{"formula": "bare non-crystalline InGaZnO4", "case": "surface Zn atom (bonded to 3 O, and to C of the adsorbate; 1.5 Å below the adsorbate-free surface's top heavy atom) beside intact adsorbed MgCp2, surface coverage 0.86 nm⁻²", "xc": "HSE06 ΔSCF on r2SCAN+rVV10 geometries", "remark": "its lab check passed, but had no case like this; one small patch, and a learned potential made the glass; partly dissociated, with a bond stretched by over 18%; its calibration, in a metal, may not carry over; at best metastable, as a reacted form is lower", "Zn 2p3/2 core-level binding energy (CLBE, from the surface's pre-adsorption vacuum level, aligned to one measured peak) [eV]": 1027.48}
{"formula": "pristine wurtzite ZnO(10-10)", "case": "surface Zn atom (bonded to 3 O, and to Cl of the adsorbate; 0.1 Å above the adsorbate-free surface's top heavy atom; one of 4 alike) beside the adsorbed product of the step HfCl3* → HfCl2* + Cl* (earlier: HfCl4 dissociates at its bond to Cl), surface coverage 0.75 nm⁻²", "xc": "PBEsol ΔSCF on r2SCAN+rVV10 geometries", "remark": "its lab check passed, but had no case like this; its calibration, in a metal, may not carry over; the product may have lower forms", "Zn 2p3/2 core-level binding energy (CLBE, from the surface's pre-adsorption vacuum level, aligned to one measured peak) [eV]": 1026.66}